First-principles data

DFT-PBEsol gives ZrHfCu$_2$ [Pmma, no. 51] (with the lattice vectors of ZrTiCu$_2$) a calculated band gap of 0.0 eV.
DFT-PBE gives InGaAs$_2$ [P3m1, no. 156] (with the lattice vectors of InGaP$_2$) a calculated band gap of 0.2 eV. In the lab, Ga0.5In0.5As (alloy) shows a band gap of 0.8 eV (polycrystal, 100 K, direct, n = 5e16 to 2.5e18 cm-3, photoconductivity).
DFT-PBEsol gives Hf [Im-3m] (remark: doubtful: the cell is unstable against strain in DFT) an elastic constant C11 of 80.67 GPa, an elastic constant C12 of 122.1 GPa and an elastic constant C44 of 54.43 GPa.
DFT (r2SCAN) predicts that L12 PtNi$_3$ [Pm-3m, no. 221] has a net moment of 0.7 μB/atom. In experiments on PtNi3 (Pm-3m), the saturation moment per atom is 0.415 μB (Cu3Au type, 0 K, ordered state).